## La2LuScO6 [#6]
DFT (r2SCAN) results
remark: doubtful: it includes the strain energy of another functional's geometry
energy of mixing from LaLuO3 and LaScO3 in the P21/m structure: 23.94 meV/atom